Calculated properties

formula, system, method, remark, parent bulk phase energy with the monoclinic (P21/c) bulk set to zero [meV per cation]
"substrate-free Hf0.5Zr0.5O2 film 5 cation layers thick, cut parallel to the (112) plane of the tetragonal P42/nmc crystal", "indexed on a 3.6 × 3.6 × 5.2 Å cell, Hf and Zr in alternate planes, bare", r2SCAN+rVV10, not checked against measurements, 94.9
"substrate-free ZrO2 film 3 cation layers thick, cut parallel to the (112) plane of the tetragonal P42/nmc crystal", "indexed on a 3.6 × 3.6 × 5.2 Å cell, bare, held to its symmetry", HSE06 on r2SCAN+rVV10 geometries, not checked against measurements, 95.3
"slab model of the orthorhombic Pca21 HfO2 (011) surface (free-standing, 8 cation layers)", "polar axis c, in-plane lattice relaxed, with areas as cut, bare, faces named by its polarization as cut", one-shot HSE06 on r2SCAN+rVV10 orbitals and geometries, not checked against measurements, 71.9